DFT results

Compound & Space group & Case & Theory & Smallest-magnitude principal value of the ¹³C hyperfine tensor [MHz] & Intermediate-magnitude principal value of the ¹³C hyperfine tensor [MHz] & Largest-magnitude principal component of the carbon-13 HFC tensor [MHz] & Core-polarization correction to the ¹³C Fermi-contact hyperfine coupling [MHz] \\
\hline
4H-SiC & P63mc & Mn on Si's site, 4H polytype, charge -2, spin 5/2, on the hexagonal site of Si, about C3v symmetry, nucleus: C with 3 Si at 1.81 to 1.82 Å and 1 Mn at 2.07 Å, 2.07 Å from the atom with the most spin & HSE06 & -3.12 & -5.93 & -5.93 & 0.30 \\